DFT results

Crystal & Theory & Remark & Adsorption free energy in the harmonic approximation at 200 °C and 10 Pa [eV] & Adsorption free energy in the harmonic approximation at 300 °C and 10 Pa [eV] & Adsorption free energy in the harmonic approximation at 400 °C and 10 Pa [eV] \\
\hline
CH2CCHC(CH2)OH adsorbed on the Mo(111) surface & RPBE//rev-vdW-DF2 & the same calculation in rev-vdW-DF2 missed its lab check on binding energies & -0.77 & -0.45 & -0.14 \\